First-principles data

Crystal & Theory & r(O–H) [angstrom] \\
\hline
gaseous H2O & PBE0-D3(BJ) & 0.96 \\